Computed values

* LaPt3As (I4mm, No. 107): HSE calculated band gap 0.0 eV
* BaLu2O4 (Fd-3m, No. 227): HSE calculated band gap 4.4 eV